the aqueous-phase reaction of HF2⁻ and NH4⁺ with the silicon cluster model SiH(SiH3)(OH)-SiH3 that breaks the Si–Si bond (3 further explicit waters, etchant at 1 mol/L, its parts already together, associative path) was studied in ωB97M-V/C-PCM//B3LYP-D4 (remark: this method missed its lab check), where its Gibbs energy of the reactant complex relative to the separated reactants (25 °C) equals 22.4 kJ/mol, its Gibbs energy of the first transition state relative to the separated reactants (Si-F forms and 2 H transfers, 25 °C) equals 60.1 kJ/mol, its Gibbs energy of the intermediate relative to the separated reactants (adduct, 25 °C) equals 37.8 kJ/mol, its Gibbs energy of the second transition state relative to the separated reactants (Si-Si breaks and 3 H transfers, 25 °C) equals 77.7 kJ/mol and its Gibbs energy of the product complex relative to the separated reactants (25 °C) equals -101.4 kJ/mol.
Within HSE06 + one-dimensional multiphonon theory, Nb on Al's site in alpha-Al2O3 (space group R-3c) (net spin 1 μB at charge +1 and 2 μB at charge 0) (remark: other routes probably dominate; such values missed their lab check badly, and real capture can be far faster) is found to have a direct multiphonon capture cross-section at 300 K (electron capture at charge +1) of 4.8e-22 cm², a direct multiphonon capture cross-section at 150 K (electron capture at charge +1) of 5.1e-22 cm², a direct multiphonon capture cross-section at 450 K (electron capture at charge +1) of 1.1e-21 cm², a direct multiphonon capture coefficient at 300 K (electron capture at charge +1) of 9.1e-15 cm³/s and an activation energy of the capture cross-section near 300 K (electron capture at charge +1) of 0.03 eV.